{"compound": "Ir2Co4Pt", "space_group": "No. 44", "method": "GGA-PBEsol", "density of states within about 0.2 eV of the Fermi energy [states/eV per atom]": 1.297, "spin polarization around the Fermi energy [%]": -12.75, "G_Hill [GPa]": 150.5, "Hill Young's modulus E_H [GPa]": 381.6, "largest on-site spin moment [Bohr magnetons]": 1.636, "Poisson's ratio ν_H in the Hill approximation": 0.268}
{"compound": "(10-10)-oriented CaPt2In surface", "space_group": "No. 194", "system": "t_film = 11.8 Å", "method": "r²SCAN", "γ_surf [J/m^2]": 1.31}
{"compound": "ordered Cd0.875Zn0.125Se", "space_group": "No. 8", "system": "arsenic dopant on a selenium site (site 1 of 8), 1/16 substitution", "method": "SOGGA", "calculated largest spacing between adjacent energy levels near the Fermi level [eV]": 0.324, "calculated energy gap between occupied and unoccupied states [eV]": 0.000}
{"compound": "Fe2CoPt", "space_group": "No. 119", "method": "r²SCAN", "magnetic moment per atom [Bohr magnetons per atom]": 2.05}